- V2O3(SeO4)2 [C2/c]: r²SCAN highest lattice vibrational frequency 1100 cm⁻¹, highest longitudinal-optic mode frequency at the Brillouin zone centre 1100 cm⁻¹, average phonon frequency ⟨ω⟩ 426 cm⁻¹, θD (from mean phonon frequency) 818 K, max. phononic bandgap width 136 cm⁻¹, zero-point energy correction 79.3 meV atom⁻¹
- TlFeS2 [C2/m]: r²SCAN highest lattice vibrational frequency 395 cm⁻¹, highest longitudinal-optic mode frequency at the Brillouin zone centre 393 cm⁻¹, average phonon frequency ⟨ω⟩ 172 cm⁻¹, θD (from mean phonon frequency) 329 K, max. phononic bandgap width 31 cm⁻¹, zero-point energy correction 31.9 meV atom⁻¹
- Mg7FeSi4O16 [P-1]: r²SCAN+U highest lattice vibrational frequency 1058 cm⁻¹, highest longitudinal-optic mode frequency at the Brillouin zone centre 1058 cm⁻¹, average phonon frequency ⟨ω⟩ 460 cm⁻¹, θD (from mean phonon frequency) 883 K, max. phononic bandgap width 189 cm⁻¹, zero-point energy correction 85.6 meV atom⁻¹
- Ag6SiO4(SO4) [I41/amd]: r²SCAN (remark: may be too low, without LO-TO splitting) highest lattice vibrational frequency 1094 cm⁻¹